r2SCAN predicts that Os₄Zr₁₁ (Fm-3m) has a high-frequency edge of the phonon DOS of 241 1/cm, a phonon band centre of 139 1/cm, a Debye temperature from the mean phonon frequency of 266 K, a largest phonon DOS gap of 0 1/cm, a ZPE of 25.8 meV/atom and a specific isochoric heat capacity c_v at T = 298 K of 0.203 kJ/(kg K).

r2SCAN predicts that Ca₂SiO₃Cl₂ (I4/m) has a wavenumber of the most intense infrared band of 1023 1/cm, a band strength A of the most intense IR absorption of 851 km/mol, an IR intensity summed over all modes of 4455 km/mol and an ω_LO,max of 1082 1/cm.